When a neutral vacant germanium site (site 6 of 8) in SnGe8Si3 (space group Cm, #8) (calculated in a cell of 24 atoms) is calculated with r2SCAN meta-GGA, the largest shift of a host atom is 1.945 Å.